Simulation summary

LC-ωPBE-D3(BJ)/SMD//B3LYP-D4 gives the aqueous-phase reaction of OH⁻ with GeH(OH)2-GeH3 (Ge cluster model) that breaks the Ge-Ge bond (3 further explicit waters, etchant at 1 mol/L, associative path) (remark: this method missed its lab check; ωB97M-V's barriers for Ge and SiGe are far above those from measured etch rates) a Δ‡G at 25 °C (greatest increase from the reactants or any preceding local minimum) of 86.5 kJ mol⁻¹ and a log10 of the reaction rate per bond in 1/s from the Eyring equation at 25 °C with 1 M etchant of -2.4. ωB97M-V//PBE0-D3(BJ) gives the gas-phase reaction MoO2I2 → MoOI2 + O (remark: not checked against measurements; unsure, as CCSD(T) disagrees) a ΔH_298K of reaction of 553.7 kJ mol⁻¹. r²SCAN ΔSCF gives an O atom (of a hydroxyl; neighbours In at 2.27 Å (which has 6 O), In at 2.33 Å (6 O); H at 0.978 Å; 0.98 Å from the defect) at interstitial H (charge +1; as a hydroxyl; nearest metals In at 2.6 Å, In at 2.8 Å, In at 2.9 Å, In at 3.2 Å and In at 3.3 Å) in In2O3 (amorphous) (remark: a learned potential made the glass; without the cell's charged background, about 0.2 eV higher per unit of positive charge) an O 1s chemical shift in binding energy, referenced to the average of all O sites in the defect-free film of 1.49 eV. HSE06 ΔSCF on r²SCAN+rVV10 geometries predicts that an F atom (bonded to Ga of the surface; accepting an H bond from O) of reacted HF (split into F (on Ga) and H (on O)) on InGaZnO4 (amorphous, 6.9 surface OH per nm²) (coverage 0.86 per nm²) (remark: its lab check passed, but had no case like this; one small patch, and a learned potential made the glass; the surface is metastable, as it has a lower form; other products may be lower) has a F 1s core-level binding energy (CLBE, from the surface's pre-adsorption vacuum level, aligned to one measured peak) of 689.18 eV.